DFT results

r²SCAN0 gives BrCaClH4O2 (Cm, monoclinic) a median optical excitation energy of 11.92 eV.

DFT-r2SCAN gives BeTe5Zn4 (Cm, monoclinic) a median optical excitation energy of 4.987 eV.